First-principles data

According to SCAN, WHfS2Se2 in P3m1 (remark: doubtful: it includes the strain energy of another functional's geometry) has a formation energy of -0.96 eV per atom.